DFT results

Task: estimate the r2SCAN result for GaAl₂As₃ (Cc).
Answer: effective mass of electrons 0.36 m₀

Task: estimate the r2SCAN result for PZT 60/40 (Pb₅Zr₃Ti₂O₁₅) (R3m).
Answer: effective mass of electrons 5.10 m₀

Q: What does r2SCAN give for Ba4NpZr3O12 (Im-3m)?
A: The effective mass of electrons is 16.00 m₀.

Task: estimate the r2SCAN+rVV10 result for C₅H₈O₅Zn (P2₁/c).
Answer: effective mass of electrons 18.00 m₀

Q: What does r2SCAN give for Li4RhGeO6 (C2)?
A: The effective mass of electrons is 18.00 m₀.

Q: What does r2SCAN+rVV10 give for NaBaScCl₆ (P3̄1c)?
A: The effective mass of electrons is 19.00 m₀.

Q: What does HSE06 give for La5V3O7Se6 (Pmmn)?
A: The effective mass of electrons is 20.00 m₀.

Q: What does r2SCAN give for CaZn(SO₄)₂ (C2/m)?
A: The effective mass of electrons is 0.56 m₀.